Computed values

[r2SCAN ΔSCF on HSE06 geometries] amorphous Al₂O₃ with an amorphous HfO₂ overlayer, Hf atom (bonded to 6 O at 2.07 to 2.37 Å; 2.5 Å from the defect's centre; 3.5 Å into the amorphous HfO2 from the interface) at an O vacancy (charge -2; spin moment 2 μB; 5.1 Å into the amorphous HfO2 from the interface) in a stack (remark: atoms' shifts narrowly missed their lab check; one small model of the interface; the mean of any spin-split line; includes a wider rearrangement of the stack; the frozen core made Hf's shifts 21% too large in test molecules): Hf 4f BE shift (reference: mean peak position inside the amorphous HfO₂, defect absent) = -1.77 eV
[PBEsol ΔSCF on HSE06 geometries] layer of (001)-oriented m-HfO₂ with an amorphous SiO₂ underlayer, Hf atom (bonded to 6 O at 2.04 to 2.37 Å; 2.1 Å from the defect's centre; 1.5 Å into the monoclinic HfO2 from the interface) at an O vacancy (charge -2; 3.4 Å into the monoclinic HfO2 from the interface) in a stack (remark: atoms' shifts narrowly missed their lab check; one small model of the interface; the frozen core made Hf's shifts 21% too large in test molecules): Hf 4f XPS chemical shift from the mean line inside the monoclinic HfO₂ layer of the defect-free stack = -1.77 eV, initial-state part of the Hf 4f XPS chemical shift, measured from the mean line position within the monoclinic HfO₂ with the defect absent = -1.09 eV, core-hole screening contribution to the Hf 4f binding energy shift, referenced to the average over interior sites of defect-free m-HfO₂ = -0.68 eV
[r2SCAN ΔSCF on HSE06+D3(BJ) geometries] non-crystalline HfO₂ on top of a single WSe₂ monolayer, Hf atom (bonded to 5 O at 2.00 to 2.11 Å; 2.0 Å from the defect's centre; 6.2 Å into the amorphous HfO2 from the interface) at an O vacancy (charge 0; 6.4 Å into the amorphous HfO2 from the interface) in a stack (remark: atoms' shifts narrowly missed their lab check; one small model of the interface; the frozen core made Hf's shifts 21% too large in test molecules): Hf 4f BE shift (reference: mean peak position inside the amorphous HfO₂, defect absent) = -0.66 eV